Crystal  Case  Method  Remark  Shift of the electron barrier (positive if the effective work function rises) [eV]
V_O in a monoclinic-HfO<sub>2</sub>(001) stack between Ti<sub>3</sub>AlC(001) electrodes  4.3 Å from the electrode's outer plane at interface 2, in the monoclinic HfO2, at a site bonded to 4 Hf, 7.5×10¹³ per cm²  r2SCAN meta-GGA  one site in one model; only its sign was checked against measurements  0.00
interstitial H in a stack of amorphous Al2O3 between Ru(0001) electrodes  3.4 Å from the electrode's outer plane at interface 1, in the amorphous Al2O3, 10.5×10¹³ per cm²  HSE06 hybrid DFT  one site in one model; run without spin; only its sign was checked against measurements  -0.97
Al_N substitution in the TiN(001)/amorphous ZrO<sub>2</sub>/TiN(001) sandwich containing 5.2 extra O per nm²  1.8 Å from the electrode's outer plane at interface 1, at a site bonded to 5 Ti, 8.6×10¹³ per cm²  LAK  one site in one model; the defect moves or rebonds away from this site; includes another atom's leaving its site; includes a wider rearrangement of the stack; only its sign was checked against measurements  -0.82
Mg on Hf's site in a stack of amorphous HfO2 between TiN(001) electrodes  2.4 Å from the electrode's outer plane at interface 1, at a site bonded to 1 N + 5 O, 8.6×10¹³ per cm²  DFT (PBEsol)  one site in one model; only its sign was checked against measurements  0.23
Ti on Hf's site in a stack of monoclinic HfO2(010) between Mo(110) electrodes  2.6 Å from the electrode's outer plane at interface 1, at a site bonded to 1 Mo + 5 O, 9.4×10¹³ per cm²  LAK  one site in one model; only its sign was checked against measurements  0.08